DFT results

PBEsol on rescaled r2SCAN geometries predicts that a free-standing 1.77 nm thick (111) film of CoSi [P213] (28 atomic layers, unlike faces with the top one Co-terminated and cut 0.71 Å above the next Si layer) (remark: functionals differ widely on its moments) has a highest atom-resolved magnetic moment of 0.34 Bohr magnetons, a minimum local magnetic moment (negative if antiparallel to the largest) of -0.05 Bohr magnetons and a sum of local magnetic moments per 56-atom cell of 2.82 Bohr magnetons.